Simulation summary

r2SCAN meta-GGA predicts that TaPt9Sn2 in P4/mmm has a states at the Fermi level of 0.29 per eV per atom.

r2SCAN meta-GGA predicts that BaSr3Ca4 in Immm, #71 has a states at the Fermi level of 0.75 per eV per atom.

r2SCAN meta-GGA gives Li3MnNp3Se8 in R-3m a states at the Fermi level of 0.42 per eV per atom.

r2SCAN meta-GGA predicts that Ba4BiSn3O12 in Im-3m has a states at the Fermi level of 0.14 per eV per atom.

r2SCAN+rVV10 predicts that PtNb8Se20 in C2/m has a states at the Fermi level of 0.24 per eV per atom.

r2SCAN meta-GGA gives HfPd4Al5 in P4/mmm, #123 a states at the Fermi level of 0.35 per eV per atom.

r2SCAN meta-GGA predicts that TiPt5Ga in P4/mmm has a states at the Fermi level of 0.34 per eV per atom.

r2SCAN meta-GGA predicts that CuSb in Cmcm, #63 has a states at the Fermi level of 0.32 per eV per atom.

r2SCAN meta-GGA gives CaPt3P in P4/nmm, #129 a states at the Fermi level of 0.46 per eV per atom.

r2SCAN meta-GGA predicts that Sr2Rh5Ge4 in Fmmm, #69 has a states at the Fermi level of 0.50 per eV per atom.

r2SCAN meta-GGA gives V4Ga3Al2 in C2/m, #12 a states at the Fermi level of 0.29 per eV per atom.

r2SCAN meta-GGA predicts that Sc2CoInC in P4/mmm, #123 has a states at the Fermi level of 0.48 per eV per atom.

r2SCAN+rVV10 gives K3Cr2HfSe6 in C2/m a states at the Fermi level of 0.48 per eV per atom.

r2SCAN meta-GGA predicts that La3Pd7Cu2 in R-3m, #166 has a states at the Fermi level of 0.51 per eV per atom.

r2SCAN meta-GGA predicts that NiRu2Pt2 in I4/mmm has a states at the Fermi level of 1.02 per eV per atom.

r2SCAN meta-GGA predicts that YAg6O8Cl in Fm-3m, #225 has a states at the Fermi level of 0.60 per eV per atom.

r2SCAN meta-GGA gives Fe2TaSi in Cmcm a states at the Fermi level of 0.63 per eV per atom.

r2SCAN meta-GGA gives Sr2PdPtAl4 in Amm2 a states at the Fermi level of 0.44 per eV per atom.

r2SCAN meta-GGA gives Mn2Pd4Cu3 in C2/m a states at the Fermi level of 0.27 per eV per atom.

r2SCAN meta-GGA predicts that Hf4C2S in R-3m, #166 has a states at the Fermi level of 0.26 per eV per atom.

r2SCAN meta-GGA predicts that La2NiAg in P21/m, #11 has a states at the Fermi level of 0.85 per eV per atom.

r2SCAN meta-GGA predicts that BaAg4In2 in I4/mcm, #140 has a states at the Fermi level of 0.46 per eV per atom.

r2SCAN meta-GGA gives Fe2Sb in P4/nmm a states at the Fermi level of 0.40 per eV per atom.

r2SCAN meta-GGA gives Zn2InGa5 in Immm a states at the Fermi level of 0.33 per eV per atom.